* Y₂NbRu₃ [R3̄m]: r²SCAN (remark: the magnetic order is undecided) magnetization M 0.14 μB per atom
* Pt₂ZnGe₂ [P3̄m1]: r²SCAN magnetization M 0.00 μB per atom